At the r²SCAN level, tetragonal RhPd2Zn3 in P4/mmm, No. 123 shows a ⟨V_Bader⟩(Rh) of 16.3 Å^3, a ⟨V_Bader⟩(Pd) of 16.6 Å^3 and a ⟨V_Bader⟩(Zn) of 10.9 Å^3.
According to r2SCAN+rVV10, HfS3 in Cmcm (remark: elastically unstable) has a second-order elastic constant C11 of 118 GPa, a second-order elastic constant C12 of 7.6 GPa, a second-order elastic constant C13 of 22.8 GPa, a second-order elastic constant C22 of 49.7 GPa, a second-order elastic constant C23 of 16.4 GPa and a second-order elastic constant C33 of 165 GPa.
According to r²SCAN, rhombohedral NpCo2 in R3m, No. 160 has an unscreened plasma energy of the conduction electrons of 1.23 eV, an energy of the lowest plasmon mode of 11.10 eV, a fraction of incident sunlight absorbed by an opaque specimen of 38 %, a T_vis of a 10 nm film of 15 %, a width of the hyperbolic frequency range of 0.00 eV and an interband ε2 averaged over 800–2500 nm of 60.
According to r²SCAN, La5Co2Pt in I4/mcm has an avg. Bader charge (La) of 0.95 e, an avg. Bader charge (Co) of -1.35 e and an avg. Bader charge (Pt) of -2.03 e.
According to r2SCAN+U, Cs2MgVF6 in Fm-3m has an electron effective mass mn* (density of states) of 3.3 m₀, an effective density of states for electrons at T = 300 K of 1.5e+20 cm^-3, a separation between the lowest conduction band and the next one of the same spin of 0.27 eV, a ΔE from CBM to opposite-spin CBM of 0.78 eV, an effective mass of a hole (m*h) of 21 m₀ and a valence band DOS mass of 27 m₀.
At the r²SCAN level, Sc2PdGa2 in P4/mbm shows a position of the reflectivity dip of 680 nm and a R at the reflectance dip of 48 %.
At the r²SCAN level, monoclinic La3Ni2Au4 in C2/m, No. 12 shows an EFG Vzz (Ni) of 5.39 ×10²¹ V/m², an EFG asymmetry parameter η at the Ni site of 0.51, a magnitude of e²qQ/h at the Ni site of 21.1 MHz and a maximum nickel nuclear quadrupole resonance (NQR) frequency of 11.0 MHz.
At the r²SCAN level, trigonal Np2AsH2Se in P-3m1, No. 164 shows a mean atomic volume of 17.4 Å3/atom.
At the r²SCAN level, Y4Cu2AgAl in R-3m shows an EFG Vzz (Cu) of 0.14 ×10²¹ V/m², an EFG asymmetry parameter η at the Cu site of 0.00, a magnitude of e²qQ/h at the Cu site of 0.770 MHz, a maximum copper nuclear quadrupole resonance (NQR) frequency of 0.385 MHz, an EFG Vzz (Ag) of 0.03 ×10²¹ V/m² and an EFG Vzz (Al) of -0.54 ×10²¹ V/m².
At the r²SCAN level, trigonal LiAcPt2Sn2 in P-3m1, No. 164 shows an actinium 6d occupation number per atom of 2.1, an Ac 6d-band center vs. EF (occupied states) of -2.58 eV, an actinium 5f occupation number per atom of 0.4, an Ac 5f-band center vs. EF (occupied states) of -2.73 eV, a platinum 5d occupation number per atom of 9.1 and a Pt 5d-band center vs. EF (occupied states) of -3.38 eV.
At the r2SCAN+rVV10 level, Ag2AuTe2 in C2/m shows a mean atomic volume of 24.1 Å3/atom.
According to r²SCAN, monoclinic Ca2Mn2N3 in C2/m, No. 12 has an interband ε2 at 3 eV of 9.1 and an interband ε2 at 5 eV of 4.4.